Al2SeS (Pmn21) was studied in DFT (PBE), where its mean atomic volume equals 25.5 Å^3/atom. The (11-20) surface of MgScGaO4 (R3m) (6.7 Å film) was studied in DFT (PBE), where its ionisation energy equals 5.86 eV. Measurements on Te (P3121) find an electron affinity of 4.6 eV. A (0001)-oriented surface of Te-I (5.9 Å slab) was studied in DFT-LDA, where its conduction band minimum below the vacuum level equals 5.19 eV. Within DFT-LDA, a neutral Y monovacancy (V$_{\mathrm{Y}}$) (site 3 of 3) in trigonal Y$_3$Sc$_2$GaN$_6$ (#156) (36 atoms per supercell, pure elements as reference) (remark: doubtful: it includes the strain energy of another functional's geometry) is found to have a defect formation enthalpy ΔH$_f$ of 9.21 eV. Within DFT (r2SCAN), P substituting for C in TiTaCN (R3m) (1 in 7) is found to have a substitutional energy of 2.37 eV. A Ga-for-Sn substitution (Ga$_{\mathrm{Sn}}$) in trigonal Sn$_2$PtSe$_6$ (#164) (1 out of 8) was studied in PBE+D3(BJ) (remark: doubtful), where its total spin moment m$_s$ of the cell equals 0.429 μB and its largest atomic spin magnetic moment equals 0.023 μB. Within PET-OMAD-S (machine-learned potential), rhombohedral CuZnSe$_2$ (#160) is found to have a modulus of rigidity (Hill average) of 15.94 GPa, an isotropic Young's modulus in the Voigt–Reuss–Hill (VRH) scheme of 44.37 GPa, a C11 of 94.04 GPa, a C12 of 57.26 GPa, a C13 of 53.55 GPa and a C33 of 100.8 GPa. Within DFT (PBE), orthorhombic Mo$_2$SeTe$_3$ (#25) is found to have an electron effective mass of 0.64 m_0. Neutral Ge on the Si site (Ge$_{\mathrm{Si}}$) in zincblende SiGe (32-atom cell, Si-rich growth conditions) was studied in DFT (PBEsol), where its defect formation enthalpy ΔH$_f$ equals -0.09 eV. Within DFT (PBE), a (001)-oriented surface of ZrSi2-type HfGe$_2$ (9.3 Å slab) is found to have a vacuum work function of 4.06 eV. Within DFT (PBE), a (110) slab of K$_2$SiF$_6$ (approx. thickness 12 Å, Br instead of the outermost F) is found to have an ionisation energy of 4.07 eV. Within DFT (PBEsol), a neutral As monovacancy (V$_{\mathrm{As}}$) in trigonal In$_3$PAsSb (#156) (24-atom supercell) (remark: doubtful: the moment doesn't fit the electron count, so bands are partly filled on this k-mesh) is found to have a total spin moment m$_s$ of the cell of 0.539 μB and a largest atomic spin magnetic moment of 0.059 μB. cubic Ca$_6$SiGeN$_2$ (#225) was studied in PET-OMat-S (machine-learned potential), where its polycrystalline shear wave velocity equals 3.742 km s⁻¹ and its Debye characteristic temperature from elastic data equals 437.5 K. Within DFT (PBEsol), ThReB4 (Cmmm) is found to have a mean atomic volume of 10.9 Å^3/atom. A sheet of Sn2AsPCl2 (Pm) (1 layer) was studied in r²SCAN+D3(BJ) (remark: doubtful), where its ionisation energy equals 6.04 eV. A (111) slab of CaF$_2$ (approx. thickness 13 Å, H instead of the outermost F) was studied in DFT (PBE), where its thickness t measured between outermost atomic centres equals 11.22 Å and its distance from a substituted site to the nearest host atom in the film equals 2.403 Å.